{"formula": "amorphous In-Ga oxide (In:Ga = 3:1)", "case": "In atom (bonded to 5 O; to 6 O without the defect; 3.23 Å from the defect) at interstitial H (charge +1; as a hydroxyl; nearest metals In at 2.6 Å, In at 2.6 Å, In at 2.6 Å, In at 2.8 Å and In at 3.2 Å)", "xc": "r²SCAN", "remark": "such values missed their lab check, which had only other elements; a learned potential made the glass; includes a lasting rearrangement of the glass", "¹¹⁵In NQCC (C_Q) [MHz]": -356, "EFG asymmetry parameter η": 0.41}
{"formula": "amorphous indium gallium zinc oxide with an atomic ratio of In:Ga:Zn = 2:3:1", "case": "In atom (bonded to 6 O at 2.08 to 2.37 Å), quenched, defect-free, sample ID 6", "xc": "LAK on r2SCAN geometries", "remark": "such values missed their lab check, which had only other elements; a learned potential made the glass", "¹¹⁵In NQCC (C_Q) [MHz]": -179}
{"formula": "amorphous In-Ga-Zn oxide (In:Ga:Zn = 3:2:1)", "case": "In atom (bonded to 6 O at 2.09 to 2.43 Å), defect-free, quenched sample 3", "xc": "LAK on r2SCAN geometries", "remark": "such values missed their lab check, which had only other elements; a learned potential made the glass; the sign means little, as η is near 1", "¹¹⁵In NQCC (C_Q) [MHz]": 252}
{"formula": "a-In-Zn-O (cation ratio In:Zn = 1:2)", "case": "In atom (with a share of the trapped electrons; neighbours O at 2.13, 2.18, 2.26 and 2.29 Å; nearest metal In at 3.02 Å; 2.2 Å from the defect) at an O vacancy holding one H (charge -1; as H on metal; the missing O was bonded to 3 In and 1 Zn; nearest metals In at 2.2 Å, In at 2.2 Å, Zn at 2.3 Å, In at 2.3 Å and In at 3.1 Å)", "xc": "LAK on r2SCAN geometries", "remark": "such values missed their lab check, which had only other elements; a learned potential made the glass; it may ionize in a larger cell; metals trap two of the electrons, and in HSE06 such forms are almost never as stable as charge +1", "¹¹⁵In NQCC (C_Q) [MHz]": -156, "EFG asymmetry parameter η": 0.69}
{"formula": "a-In-Ga-O (cation ratio In:Ga = 2:1)", "case": "In atom (bonded to 6 O at 2.05 to 2.54 Å), quenched, defect-free, sample ID 3", "xc": "r2SCAN with semicore states", "remark": "such values missed their lab check, which had only other elements; a learned potential made the glass", "¹¹⁵In NQCC (C_Q) [MHz]": -258}
{"formula": "a-In-Zn-O (cation ratio In:Zn = 5:1)", "case": "In atom (bonded to 6 O; to 5 O without the defect; 3.37 Å from the defect) at interstitial H (charge +1; as a hydroxyl; nearest metals Zn at 2.5 Å, In at 2.6 Å, In at 2.7 Å, In at 2.9 Å and In at 3.1 Å)", "xc": "LAK on r2SCAN geometries", "remark": "such values missed their lab check, which had only other elements; a learned potential made the glass", "¹¹⁵In NQCC (C_Q) [MHz]": 222}
{"formula": "a-In-Zn-O (cation ratio In:Zn = 2:1)", "case": "In atom (bonded to 5 O; 2.81 Å from the defect) at interstitial H (charge -1; as H on metal; nearest metals Zn at 1.6 Å, Zn at 2.2 Å, Zn at 2.7 Å, In at 2.8 Å and Zn at 3.0 Å)", "xc": "LAK on r2SCAN geometries", "remark": "such values missed their lab check, which had only other elements; a learned potential made the glass; usually not the lowest form at this charge; includes a lasting rearrangement of the glass", "¹¹⁵In NQCC (C_Q) [MHz]": 348}
{"formula": "amorphous In-Ga oxide (In:Ga = 1:2)", "case": "In atom (bonded to 6 O; 3.92 Å from the defect) at an O vacancy holding two H (charge 0; as two H on metals; the missing O was bonded to 2 Ga; nearest metals Ga at 1.7 Å, Ga at 1.9 Å, Ga at 2.6 Å, In at 3.4 Å and In at 3.5 Å)", "xc": "r²SCAN", "remark": "such values missed their lab check, which had only other elements; a learned potential made the glass; includes a lasting rearrangement of the glass", "¹¹⁵In NQCC (C_Q) [MHz]": -270, "EFG asymmetry parameter η": 0.64}
{"formula": "amorphous In2O3", "case": "In atom (bonded to 5 O at 2.08 to 2.19 Å), defect-free, quenched sample 6", "xc": "r2SCAN with semicore states", "remark": "such values missed their lab check, which had only other elements; a learned potential made the glass", "¹¹⁵In NQCC (C_Q) [MHz]": 281}
{"formula": "amorphous indium gallium zinc oxide with an atomic ratio of In:Ga:Zn = 2:1:1", "case": "In atom (bonded to 5 O; 3.98 Å from the defect) at an O vacancy (charge 0; the missing O was bonded to 1 In, 2 Ga and 1 Zn; nearest metals Ga at 1.6 Å, Ga at 1.6 Å, In at 2.2 Å, Zn at 2.4 Å and In at 3.7 Å)", "xc": "HSE06 on r2SCAN geometries", "remark": "such values missed their lab check, which had only other elements; a learned potential made the glass", "¹¹⁵In NQCC (C_Q) [MHz]": -227}
{"formula": "low-density non-crystalline InGaZnO4 (mass density 5.53 g/cm³)", "case": "In atom (bonded to 5 O; 2.97 Å from the defect) at interstitial H (charge +1; as a hydroxyl; nearest metals Ga at 2.3 Å, Zn at 2.3 Å, Zn at 2.7 Å, Ga at 2.8 Å and In at 3.0 Å)", "xc": "HSE06 on r2SCAN geometries", "remark": "such values missed their lab check, which had only other elements; a learned potential made the glass", "¹¹⁵In NQCC (C_Q) [MHz]": -55}
{"formula": "amorphous In-Ga-Zn oxide (In:Ga:Zn = 5:1:6)", "case": "In atom (bonded to 5 O at 2.02 to 2.26 Å), defect-free, quenched sample 7", "xc": "LAK on r2SCAN geometries", "remark": "such values missed their lab check, which had only other elements; a learned potential made the glass", "¹¹⁵In NQCC (C_Q) [MHz]": 179}
{"formula": "amorphous indium gallium zinc oxide with an atomic ratio of In:Ga:Zn = 10:1:1", "case": "In atom (bonded to 5 O at 2.09 to 2.30 Å), quenched, defect-free, sample ID 6", "xc": "LAK on r2SCAN geometries", "remark": "such values missed their lab check, which had only other elements; a learned potential made the glass", "¹¹⁵In NQCC (C_Q) [MHz]": -247}
{"formula": "a-In-Zn-O (cation ratio In:Zn = 1:1)", "case": "In atom (bonded to 6 O; 3.43 Å from the defect) at interstitial H (charge +1; as a hydroxyl; nearest metals In at 2.6 Å, Zn at 2.6 Å, In at 2.6 Å, In at 2.7 Å and In at 3.2 Å)", "xc": "LAK on r2SCAN geometries", "remark": "such values missed their lab check, which had only other elements; a learned potential made the glass", "¹¹⁵In NQCC (C_Q) [MHz]": 137}
{"formula": "amorphous indium gallium zinc oxide with an atomic ratio of In:Ga:Zn = 4:1:1", "case": "In atom (bonded to 5 O; 2.68 Å from the defect) at an O vacancy (charge 0; the missing O was bonded to 4 In; nearest metals In at 1.8 Å, In at 2.0 Å, In at 2.4 Å, In at 2.7 Å and In at 3.6 Å)", "xc": "LAK on r2SCAN geometries", "remark": "such values missed their lab check, which had only other elements; a learned potential made the glass; it may ionize in a larger cell", "¹¹⁵In NQCC (C_Q) [MHz]": 315}
{"formula": "amorphous indium gallium zinc oxide with an atomic ratio of In:Ga:Zn = 5:1:3", "case": "In atom (bonded to 6 O at 2.11 to 2.49 Å), quenched, defect-free, sample ID 5", "xc": "LAK on r2SCAN geometries", "remark": "such values missed their lab check, which had only other elements; a learned potential made the glass", "¹¹⁵In NQCC (C_Q) [MHz]": 320}
{"formula": "amorphous In-Ga-Zn oxide (In:Ga:Zn = 1:1:4)", "case": "In atom (bonded to 5 O at 2.10 to 2.24 Å), defect-free, quenched sample 6", "xc": "r2SCAN with semicore states", "remark": "such values missed their lab check, which had only other elements; a learned potential made the glass", "¹¹⁵In NQCC (C_Q) [MHz]": -117}
{"formula": "amorphous In-Ga-Zn oxide (In:Ga:Zn = 2:1:3)", "case": "In atom (bonded to 6 O at 2.12 to 2.30 Å) (the higher in coupling of 2 such), defect-free, quenched sample 3", "xc": "r2SCAN with semicore states", "remark": "such values missed their lab check, which had only other elements; a learned potential made the glass", "¹¹⁵In NQCC (C_Q) [MHz]": 229}
{"formula": "amorphous indium gallium zinc oxide with an atomic ratio of In:Ga:Zn = 3:1:2", "case": "In atom (bonded to 5 O; 3.27 Å from the defect) at an O vacancy (charge +2; the missing O was bonded to 1 In, 1 Ga and 1 Zn; nearest metals Zn at 1.8 Å, Ga at 2.0 Å, In at 2.6 Å, In at 3.3 Å and In at 3.4 Å)", "xc": "HSE06 on r2SCAN geometries", "remark": "such values missed their lab check, which had only other elements; a learned potential made the glass; the structure isn't a minimum in HSE06", "¹¹⁵In NQCC (C_Q) [MHz]": 113}
{"formula": "amorphous In-Ga-Zn oxide (In:Ga:Zn = 1:1:2)", "case": "In atom (bonded to 6 O at 2.10 to 2.32 Å), defect-free, quenched sample 8", "xc": "LAK on r2SCAN geometries", "remark": "such values missed their lab check, which had only other elements; a learned potential made the glass", "¹¹⁵In NQCC (C_Q) [MHz]": -127}
{"formula": "a-In-Ga-O (cation ratio In:Ga = 1:5)", "case": "In atom (bonded to 6 O at 2.12 to 2.26 Å), quenched, defect-free, sample ID 7", "xc": "LAK on r2SCAN geometries", "remark": "such values missed their lab check, which had only other elements; a learned potential made the glass", "¹¹⁵In NQCC (C_Q) [MHz]": -130}
{"formula": "amorphous indium gallium zinc oxide with an atomic ratio of In:Ga:Zn = 3:1:1", "case": "In atom (bonded to 6 O; 3.35 Å from the defect) at interstitial H (charge -1; as H on metal; nearest metals Zn at 1.9 Å, In at 1.9 Å, In at 2.1 Å, In at 3.1 Å and In at 3.2 Å)", "xc": "HSE06 on r2SCAN geometries", "remark": "such values missed their lab check, which had only other elements; a learned potential made the glass; usually not the lowest form at this charge; includes a lasting rearrangement of the glass; the sign means little, as η is near 1", "¹¹⁵In NQCC (C_Q) [MHz]": 160}
{"formula": "a-In-Ga-O (cation ratio In:Ga = 1:1)", "case": "In atom (bonded to 5 O at 2.11 to 2.24 Å), quenched, defect-free, sample ID 7", "xc": "r2SCAN with semicore states", "remark": "such values missed their lab check, which had only other elements; a learned potential made the glass", "¹¹⁵In NQCC (C_Q) [MHz]": 270}